compound; case; method; remark; standard deviation of the formation energy over sites, charge state -1 [eV]
F_O in low-density a-InGaZnO4 (5.24 g/cm³); E_F = E_C, with ½F2 and ½O2 as reference states; DD-PBE0; "a learned potential made the glass; not checked against measurements; some of its traps are shallow in r2SCAN, and may ionise in a larger cell"; 0.39